Computed values

According to PBE0-D3(BJ)//ωB97X-D3(BJ), gas-phase WFCl2 fragmenting into WFCl and atomic chlorine (remark: not checked against measurements; includes a large, rough spin-orbit shift; a ground state's spin is unsure) has a bond dissociation energy D_0 of 4.47 eV.
At the PBE0-D3(BJ)//ωB97X-D3(BJ) level, the gas-phase dissociation AlBr3(py) → AlBr2(py) + Br (py: pyridine) (remark: not checked against measurements) shows a bond dissociation energy D_0 of 4.46 eV.
At the r2SCAN-D4//ωB97X-D3(BJ) level, W(CO)3(g) dissociating to W(CO)2(g) and CO(g) (remark: not checked against measurements) shows a bond dissociation energy D_0 of 3.05 eV.
According to r2SCAN-D4//ωB97X-D3(BJ), the gas-phase dissociation Me-amd → CH3NC(CH3)N + CH3 (parent molecule: the neutral radical of the N,N'-dimethylacetamidinato ligand) (remark: not checked against measurements) has a bond dissociation energy D_0 of 2.90 eV.
At the B2GP-PLYP-D3(BJ)//ωB97X-D3(BJ) level, the gas-phase dissociation MgCl(OH) → MgCl + OH (remark: not checked against measurements) shows a bond dissociation energy D_0 of 4.58 eV.
At the r2SCAN-D4//ωB97X-D3(BJ) level, the gas-phase dissociation MoCp(allyl)(CO)2 → MoCp(CO)2 + allyl (remark: not checked against measurements) shows a bond dissociation energy D_0 of 3.20 eV.
At the ωB97M-V//ωB97X-D3(BJ) level, the gas-phase dissociation Zr(MeCp)Me → Zr(MeCp) + CH3 (remark: not checked against measurements; a ground state's spin is unsure) shows a bond dissociation energy D_0 of 3.15 eV.
At the PBE0-D3(BJ)//ωB97X-D3(BJ) level, gas-phase HfO(OH)2 fragmenting into Hf(OH)2 and atomic oxygen (remark: not checked against measurements) shows a bond dissociation energy D_0 of 6.90 eV.
At the CCSD(T)//ωB97X-D3(BJ) level, gas-phase OsOF3 fragmenting into OsF3 and atomic oxygen (remark: not checked against measurements; some of this molecule's thresholds have a large triples correction) shows a bond dissociation energy D_0 of 5.44 eV.
According to r2SCAN-D4//ωB97X-D3(BJ), GeF4(PH3)(g) dissociating to GeF4(g) and PH3(g) (remark: not checked against measurements) has a bond dissociation energy D_0 of 0.17 eV.
According to CCSD(T)//ωB97X-D3(BJ), the gas-phase dissociation CHF2O → CHF2 + O (parent molecule: difluoromethoxy radical) (remark: not checked against measurements) has a bond dissociation energy D_0 of 4.19 eV.
According to r2SCAN-D4//ωB97X-D3(BJ), the gas-phase dissociation ZrCl4(py) → ZrCl4 + pyridine (py: pyridine) (remark: not checked against measurements) has a bond dissociation energy D_0 of 0.94 eV.
According to r2SCAN-D4//ωB97X-D3(BJ), gas-phase GaH2 fragmenting into GaH and atomic hydrogen (remark: not checked against measurements) has a bond dissociation energy D_0 of 1.84 eV.
At the B2GP-PLYP-D3(BJ)//ωB97X-D3(BJ) level, the gas-phase dissociation GaMe2(SiCl3) → GaMe2 + SiCl3 (remark: not checked against measurements) shows a bond dissociation energy D_0 of 3.14 eV.
According to B2GP-PLYP-D3(BJ)//ωB97X-D3(BJ), CH2(SiH3)2(g) dissociating to CH2SiH3(g) and SiH3(g) (parent molecule: 1,3-disilapropane) (remark: not checked against measurements) has a bond dissociation energy D_0 of 3.67 eV.
At the PBE0-D3(BJ)//ωB97X-D3(BJ) level, the gas-phase reaction Al(allyl) → Al + allyl (remark: not checked against measurements) shows a bond dissociation energy D_0 of 2.62 eV.